DFT results

c-boron nitride, pressurized to 4.5 GPa by DFT-PBE => a-axis lattice constant 3.611 Å, ρ 3.500 g/cm^3, mean nearest-neighbour distance 1.564 Å, mean distance d_avg of the 4 nearest atoms from the B site 1.564 Å [experiment: BN (cubic (β), F-43m) at ambient pressure: density = 3480 kg/m³; BN (zincblende, F-43m) at ambient pressure: a = 3.615 Å (298 K)]
wakefieldite (yttrium orthovanadate), uniaxial [110] strain of +3% by DFT-PBEsol => strain energy 2.093 meV per atom, applied uniaxial stress (σ > 0 for tension) 1.883 GPa